{"formula": "bare NiSi (010) substrate (Pnma axes, b < a, c)", "case": "surface Ni atom (bonded to H and 5 Si, and to Si of the adsorbate; 0.2 Å above the adsorbate-free surface's top heavy atom) beside intact adsorbed SiH4, coverage 0.89 per nm²", "xc": "r²SCAN on r²SCAN+rVV10 geometries", "remark": "the thin slab distorts; the surface is metastable, as it has a lower form; at best metastable, as a reacted form is lower", "Bader charge of Ni (ground state) [e]": -0.21, "Bader charge of Ni (with the core hole, counting its charge) [e]": 0.11}